{"compound": "YTaAg3Ga3", "space_group": "P-4m2", "method": "PET-OMAD-S (machine-learned potential)", "C44 [GPa]": 54.65, "Voigt-Reuss-Hill Poisson ratio ν_VRH": 0.318, "longitudinal sound speed in the polycrystalline material [km/s]": 4.047, "polycrystalline transverse sound velocity [km/s]": 2.089, "Debye temperature from elastic constants [K]": 266.8}
{"compound": "AuSn2", "space_group": "I4/mmm", "method": "RPBE", "electronic DOS in a window of about ±0.2 eV centered on the Fermi energy [states/eV per atom]": 0.367, "Fermi-surface average of vF [10⁵ m/s]": 9.544}
{"compound": "BST 50/50", "space_group": "P4/mmm", "system": "+3% biaxial strain parallel to (001)", "method": "rigid-ion Morse (force field)", "V/N [Å3/atom]": 12.8}
{"compound": "tungsten triselenide", "space_group": "P4/ncc", "system": "-1.5% (001) biaxial strain, out-of-plane dimension fixed", "method": "GFN1-xTB (tight binding)", "remark": "doubtful: it relaxed to a cell whose proportions differ from the given one's by over 8%", "calculated E_gap [eV]": 0.46}